{"compound": "Ga4 Re1", "space_group": "Im-3m, No. 229", "system": "nonmagnetic calculation", "method": "DFT-r2SCAN", "crystallographic density Dx [g cm⁻³]": 8.11, "crystal binding energy relative to isolated atoms [eV per atom]": 3.92, "N(EF) [per eV per atom]": 0.359}
{"compound": "layer of In4P3As on +0%-strained GaInAs2, starting with the cation plane", "method": "DFT-PBEsol", "magnitude of the barrier-layer strain εb [%]": 0.957}